| formula | space group | system | functional | result |
|---|---|---|---|---|
| NbMoCo$_6$ | Pmm2, #25 | Fe$_\text{Mo}$, 1 of 4 replaced | DFT-r2SCAN | DOS near E$_F$ (about ±0.4 eV) 0.840 states/eV per atom; spin polarization ratio near the Fermi energy -40.41 %; net spin magnetisation per cell 30.17 Bohr magnetons; maximum local spin moment 3.059 Bohr magnetons |
| Y$_2$Fe$_3$RuAs$_2$P$_2$ | C2, #5 | - | DFT-PBEsol | heat of formation -0.92 eV atom⁻¹ |
| Ti$_5$MoZn$_4$ | P4/mmm, #123 | neutral Zn$_\text{Ti}$ (site 2 of 3), 40-atom cell, chemical potentials of the pure elements | DFT-r2SCAN | defect formation enthalpy ΔH$_f$ 0.47 eV |
| NiRu$_3$Co$_4$Si$_3$Ge | Pm, #6 | - | DFT-r2SCAN | ρ 9.042 g/cm3; average nearest-neighbor distance ⟨d$_{NN}$⟩ 2.332 Å; lattice parameter a 5.005 Å; length of lattice vector b 4.011 Å; c-axis lattice parameter 6.907 Å; cell angle beta (conventional cell) 92.22 degrees |